{"compound": "polar Pca2_1 Hf0.5Zr0.5O2(001) slab between the C faces of two TaC(111) electrodes shorted together", "system": "8 cation planes thick, ordered alloy, rock-salt TaC strained to fit the film, single domain, polarization counted from cubic fluorite, at the interface that the polarization points away from", "method": "r2SCAN+rVV10", "remark": "not checked against measurements; an electrode reconstructed; an interface reacted", "areal density of contacts from the film's Hf to the electrode's Ta [per nm²]": 10.1, "shortest length of contacts from the film's Hf to the electrode's Ta [Å]": 3.39, "mean length of contacts from the film's Hf to the electrode's Ta [Å]": 3.81, "areal density of contacts from the film's Zr to the electrode's Ta [per nm²]": 11.4, "shortest length of contacts from the film's Zr to the electrode's Ta [Å]": 3.57, "mean length of contacts from the film's Zr to the electrode's Ta [Å]": 3.77}
{"compound": "(NH2 + H)/AlN(10-10) at full coverage (one NH2 atop each surface Al, one H atop each surface N)", "system": "band of the antisymmetric C-H stretch of CH3 bonded to N (the higher in wavenumber of 2 such; 3 modes per cell) at the reacting site after the step N-H* + Hf(NMe2)4 → N-Hf(NMe2)3* + HNMe2, A_cell = 0.9 nm²", "method": "r2SCAN+rVV10", "remark": "noisy force constants; the product may have lower forms", "harmonic wavenumber of the band's lowest mode [cm-1]": 3014, "harmonic wavenumber of the band's highest mode [cm-1]": 3055, "harmonic wavenumber (as seen by a field normal to the surface) [cm-1]": 3019, "harmonic wavenumber (as seen by a field parallel to the surface) [cm-1]": 3038}
{"compound": "the gas-phase reaction W(OMe)6 → WH(OMe)5 + HCHO", "method": "PBE0-D3(BJ)", "remark": "not checked against measurements", "reaction enthalpy at 298 K [kJ/mol]": 192.1, "reaction entropy at 298 K and 1 bar [J/(mol K)]": 167}
{"compound": "a Si dangling bond (backed by three Si) near the interface of Si2N2O on Si(001)", "system": "1.0 Å into the Si from interface 2, total charge +1, reaction: Si-H → bare Si + H in a nearby bond", "method": "DFT-r2SCAN", "remark": "one path at one site in one model; the same calculation in HSE06 missed its lab check", "energy of the transition state relative to the neutral passivated site alone and a hole at the valence edge of Si [eV]": 2.21}
{"compound": "gaseous LuH3⁺", "system": "doublet, rearranged, cation of: lutetium trihydride", "method": "ωB97X-D3(BJ)", "shortest Lu-H distance [Å]": 1.839}
{"compound": "hafnium monosilicide", "space_group": "#62", "system": "(011) face, outer planes as cut: Si2/Hf2/Hf2/Si2 at depths of 0.0/0.8/1.6/2.4 Å, axes: 6.9 × 3.8 × 5.2 Å", "method": "RPBE//rev-vdW-DF2", "remark": "not checked against measurements", "work function [eV]": 4.24}
{"compound": "OH-terminated amorphous SiO2 (4.1 OH nm⁻²)", "system": "reaction O-H* + Mo(PhEt)2 → O-Mo(PhEt)(PhEt·H)* (Mo(PhEt)2 = bis(ethylbenzene)molybdenum) at a full inhibitor layer of trimethoxy(propyl)silane (bound by Si(nPr)(OMe)3 + H* → SiC5H13O2* + CH4O; 2.8 per nm²), 1.45 nm² surface unit cell, gas-phase pressure of 10 Pa", "method": "transition-state theory on HSE06-D3(BJ)//r2SCAN+rVV10", "remark": "not checked against measurements; an unconfirmed saddle; one patch of a glass that a learned potential made; the product can fall back, so it assumes a further step that takes 1 s; the slab has a lower form; with estimated vibrations", "log10 of the net rate per site in s⁻¹, ignoring competing reactions (150 °C)": -48.8, "log10 of the net rate per site in s⁻¹, ignoring competing reactions (250 °C)": -42.4, "log10 of the net rate per site in s⁻¹, ignoring competing reactions (350 °C)": -38.1}
{"compound": "dissociation of adsorbed CHCHC into adsorbed CCHC and H on CH3C-precovered Rh(111) (4.0 CH3C per nm²)", "system": "lateral cell area: 1.01 nm²", "method": "RPBE//rev-vdW-DF2", "activation barrier from the adsorbed reactant [eV]": 0.66, "reverse activation barrier from the separately adsorbed products [eV]": 0.54, "energy of the transition state less that on the clean surface, both relative to the gas [eV]": 0.24}
{"compound": "amorphous indium-zinc oxide (5:1 In:Zn)", "system": "O atom (bonded to 3 In; to 4 In without the defect; 1.68 Å from the defect) at interstitial H (charge +1; as a hydroxyl; nearest metals In at 2.5 Å, In at 2.6 Å, In at 2.7 Å, In at 2.9 Å and In at 3.0 Å)", "method": "HSE06 on r2SCAN geometries", "remark": "such values missed their lab check; a learned potential made the glass", "quadrupole coupling C_Q of ¹⁷O [MHz]": 2.98}
{"compound": "atomic H adsorbed on chlorinated α-Al2O3(0001), with 5.1 terminal Cl and 5.1 bridging OH per nm²", "system": "adsorbate density 0.73 nm^-2", "method": "r2SCAN+rVV10", "shortest bond from adsorbate H to surface Al [Å]": 2.22}
{"compound": "clean (2×2) adatom-reconstructed Si(111) surface, with rest atoms, after uptake of 15.6 H atoms/nm²", "system": "removal of one surface atom as SiH3(g), A = 1.53 nm² per surface cell", "method": "RPBE//r2SCAN+rVV10", "remark": "not checked against measurements; a rebuilt layer, which a real surface needn't reach; an upper bound", "removal energy (at the easiest site found, with any ligands taken from the surface) [eV]": 2.27}
{"compound": "silicon (amorphous, hydrogenated, 10 at.% H, cell formula H12Si108)", "system": "one NH3 molecule, lowest-energy site in one cell, centered 2.64 Å from the nearest atom of the pristine glass, shortest H–H contact 1.87 Å", "method": "rev-vdW-DF2 on r2SCAN+rVV10 geometries", "remark": "not checked against measurements; a learned potential made the glass; bonds of the glass change; counted from a lower form of the glass", "solution energy (from the free gas, negative if bound) [eV]": -1.02}
{"compound": "amorphous InGaZnO_x (In/Ga/Zn molar ratio 3/1/1)", "system": "O atom (bonded to 3 In and 1 Zn; 3.12 Å from the defect) at an O vacancy holding one H (charge -1; as H on metal; the missing O was bonded to 3 In; nearest metals In at 1.8 Å, In at 1.9 Å, In at 2.1 Å, Ga at 3.5 Å and In at 3.7 Å)", "method": "DFT-r2SCAN", "remark": "such values missed their lab check; a learned potential made the glass; it may ionize in a larger cell; metals trap two of the electrons, and in HSE06 such forms are almost never as stable as charge +1", "quadrupole coupling C_Q of ¹⁷O [MHz]": -1.11, "field-gradient asymmetry η": 0.61}
{"compound": "molybdenum", "system": "C interstitial, in the lowest-energy configuration along its migration path", "method": "RPBE", "remark": "the same calculation in PBEsol missed its lab check", "relaxation volume [Å³]": 8.6}
{"compound": "second intermediate in the aqueous cleavage of the Si-O bond of Si(OSiH3)F2-OSiH3 (a cluster model of SiO2) by water (helped by F⁻)", "system": "3 further explicit waters, etchant at 1 mol/L, associative path; at this point: adduct", "method": "B3LYP-D4/C-PCM", "Si-O distance (bond to the leaving group) [Å]": 1.676}
{"compound": "bixbyite indium sesquioxide", "space_group": "#206", "system": "Rh-for-In substitution, ground-state structure at each charge state q", "method": "DFT-r2SCAN", "remark": "not checked against measurements", "relaxation volume (charge +1, Fermi level at the valence band top) [Å³]": -6.1, "relaxation volume (charge +1, Fermi level at the conduction band bottom) [Å³]": -0.7}